Computed values

We ran r2SCAN on the (041) facet of orthorhombic Mg2Zn3Sn6 intermetallic (#63) (remark: perhaps lowered by a distortion) and found that its specific surface energy is 0.5 J/m2.